{"compound": "Ni-for-Si substitution at the (111) twin boundary of MnP-structure NiSi", "system": "solute coverage of 0.88 nm⁻²", "method": "r2SCAN meta-GGA", "nearest-neighbour Ni–Si spacing (minimum) [angstrom]": 2.22, "closest Ni-Ni approach [angstrom]": 2.43, "change in grain boundary normal expansion with respect to the clean boundary [angstrom]": -0.09}